First-principles data

Q: What does GGA-PBE give for a nanosheet of ordered Sb2S1.5Te1.5 (+2% biaxial strain in its plane) (remark: doubtful)?
A: The E_vac − E_VBM is 6.0 eV.

Q: What does r2SCAN meta-GGA give for a sheet of Sn3S2Se4 (remark: doubtful)?
A: The E_vac − E_VBM is 6.3 eV.

Task: estimate the SCAN result for a sheet of TiSn2S3Se3 (+1% uniaxial strain along a shortest lattice vector, other dimensions held) (remark: doubtful).
Answer: E_vac − E_VBM 6.4 eV

Task: estimate the GGA-PBE result for a nanosheet of ordered W0.5Mo0.5Se2.
Answer: E_vac − E_VBM 5.2 eV

Q: What does rev-vdW-DF2 give for a nanosheet of ordered Sn0.5Ge0.5Se (+4% biaxial strain in its plane) (remark: doubtful)?
A: The E_vac − E_VBM is 5.5 eV.

Q: What does HSE06 hybrid DFT give for a nanosheet of InScSe3 (remark: doubtful)?
A: The E_vac − E_VBM is 5.3 eV.

Task: estimate the HSE06@PBE result for a nanosheet of WSe2.
Answer: E_vac − E_VBM 5.2 eV

Task: estimate the HSE06 hybrid DFT result for a nanosheet of Sb2Se3.
Answer: E_vac − E_VBM 5.7 eV

Q: What does PBE+D3(BJ) give for a sheet of Bi2InSbTe6 (remark: doubtful)?
A: The E_vac − E_VBM is 5.2 eV.

Task: estimate the GGA-PBE result for a sheet of Hf2ZrSe6 (+1.5% biaxial strain in its plane).
Answer: E_vac − E_VBM 5.5 eV

Q: What does GGA-PBEsol give for a nanosheet of MoSe2 (+1% uniaxial strain along a shortest lattice vector)?
A: The E_vac − E_VBM is 5.4 eV.

Task: estimate the GGA-PBE result for a nanosheet of SnSb2Te4.
Answer: E_vac − E_VBM 5.0 eV

Task: estimate the GGA-PBE result for a nanosheet of PtHfSe4.
Answer: E_vac − E_VBM 5.5 eV

Task: estimate the RPBE result for a sheet of SnGeS2 (remark: doubtful: it relaxed to a cell whose proportions differ from the given one's by over 8%).
Answer: E_vac − E_VBM 5.3 eV

Q: What does GGA-PBEsol give for a sheet of GeSb2SeTe3 (+1.5% biaxial strain in its plane) (remark: doubtful)?
A: The E_vac − E_VBM is 5.1 eV.

Q: What does HSEsol give for a nanosheet of In2S3 (on the lattice of Sb2S3)?
A: The E_vac − E_VBM is 6.5 eV.